| Formula | Space group | Case | Functional | Remark | Result |
|---|---|---|---|---|---|
| Hf2Si | I4/mcm, #140 | 0.2 at.% excess Si | PBEsol + dilute-defect thermodynamics | the same calculation in r2SCAN missed its lab check on diffusion in compounds | effective activation energy of Hf vacancy diffusion along the c axis at 300 °C (formation + migration) 4.97 eV; effective activation energy of Si vacancy diffusion along the c axis at 300 °C (formation + migration) 5.94 eV; Q_eff ∥ c (300 °C, Hf antisite-vacancy pair, formation + migration) 11.99 eV; Q_eff ∥ c (300 °C, Si antisite-vacancy pair, formation + migration) 4.29 eV; effective activation energy for divacancy-mediated diffusion along the c axis at 300 °C (formation + migration) 7.73 eV; Q_eff (Si interstitial, ∥ c, 300 °C), formation plus migration 3.21 eV |
| HfSi2 | Cmcm, #63 | 0.2 at.% excess Hf | PBEsol + dilute-defect thermodynamics | the same calculation in r2SCAN missed its lab check on diffusion in compounds; a lower path may exist | effective activation energy of Hf vacancy diffusion along the c axis at 300 °C (formation + migration) 7.94 eV; Q_eff ∥ c (300 °C, Si antisite-vacancy pair, formation + migration) 10.39 eV; effective activation energy for divacancy-mediated diffusion along the c axis at 300 °C (formation + migration) 4.91 eV; Q_eff (Hf interstitial, ∥ c, 300 °C), formation plus migration 5.66 eV |